We ran PET-OMAD-S+D3(BJ) (machine-learned potential) on chalcopyrite MgSiAs2 [I-42d] ((100)-plane biaxial strain: +1.6%) and found that its average lattice thermal conductivity at 300 K is 6.718 W/m-K, its κL perpendicular to c at 300 K is 6.868 W/m-K, its lattice contribution to the c-axis thermal conductivity at 300 K is 6.419 W/m-K and its mean phonon thermal conductivity κph at 300 K, excluding phonon-isotope scattering is 6.782 W/m-K.
When Cd4Se3Te [Pmm2] is calculated with PET-OMat-S (machine-learned potential), the average lattice thermal conductivity at 300 K is 4.948 W/m-K and the mean phonon thermal conductivity κph at 300 K, excluding phonon-isotope scattering is 5.009 W/m-K.
When Zn3Mg2S4Se [R3m] is calculated with r²SCAN (remark: doubtful), the average lattice thermal conductivity at 300 K is 12.77 W/m-K, the lattice contribution to the c-axis thermal conductivity at 300 K is 6.811 W/m-K and the mean phonon thermal conductivity κph at 300 K, excluding phonon-isotope scattering is 13.41 W/m-K.
When AlGa3N4 [I-42m] ((001)-plane biaxial strain: -1.2%) is calculated with PET-MAD-S 1.6 (machine-learned potential), the average lattice thermal conductivity at 300 K is 125.9 W/m-K, the κL perpendicular to c at 300 K is 126.1 W/m-K, the lattice contribution to the c-axis thermal conductivity at 300 K is 125.6 W/m-K and the mean phonon thermal conductivity κph at 300 K, excluding phonon-isotope scattering is 138.6 W/m-K.
When sinoite (Si2N2O) ((010)-plane biaxial strain: -3%) is calculated with PET-OMAD-S (machine-learned potential), the average lattice thermal conductivity at 300 K is 62.35 W/m-K and the mean phonon thermal conductivity κph at 300 K, excluding phonon-isotope scattering is 63.17 W/m-K.
When BaSrCl4 [P4/nmm] (2 + 2 superlattice) is calculated with PET-MAD-S 1.6 (machine-learned potential), the average lattice thermal conductivity at 300 K is 1.731 W/m-K, the κL perpendicular to c at 300 K is 1.929 W/m-K, the lattice contribution to the c-axis thermal conductivity at 300 K is 1.335 W/m-K and the mean phonon thermal conductivity κph at 300 K, excluding phonon-isotope scattering is 1.742 W/m-K.
When tetragonal HfO2 ((001)-plane biaxial strain: -2.4%) is calculated with PET-OMAD-S (machine-learned potential), the average lattice thermal conductivity at 300 K is 6.314 W/m-K, the κL perpendicular to c at 300 K is 7.009 W/m-K, the lattice contribution to the c-axis thermal conductivity at 300 K is 4.924 W/m-K and the mean phonon thermal conductivity κph at 300 K, excluding phonon-isotope scattering is 6.323 W/m-K. When unstrained HfO2 (phase not stated) is measured, the thermal conductivity is 1.7 W/(m K), the thermal conductivity is 1.73 W/(m K) (ceramic, density 9.0 g/cm3) and the thermal conductivity is 1.7 W/(m K) (298 K, typical insulator ceramic, specific gravity 9.0).
We ran PET-OMat-S (machine-learned potential) on Al4AsSb3 [P3m1] (+3% uniaxial strain along [0001]) and found that its average lattice thermal conductivity at 300 K is 24.23 W/m-K, its κL perpendicular to c at 300 K is 26.38 W/m-K, its lattice contribution to the c-axis thermal conductivity at 300 K is 19.94 W/m-K and its mean phonon thermal conductivity κph at 300 K, excluding phonon-isotope scattering is 24.70 W/m-K.